At the rev-vdW-DF2 level, the band of the O-C stretch of CH3 bonded to O (mixed with the Hf-O stretch of O bonded to C and Hf; the highest in wavenumber of 3 such; one mode per cell) at the reacting site before the step O-Hf(OMe)3* + H2S → O-Hf(OMe)2(SH)* + MeOH (earlier: Hf(OMe)4 monomer binds at O-H and loses OMe as MeOH) on alpha-cristobalite SiO2 (101) surface carrying 4.9 × 10¹⁴ single silanols/cm² (1.6 nm² surface cell) (remark: such values missed their lab check in r2SCAN+rVV10) shows a harm. freq. of 1174 cm^-1.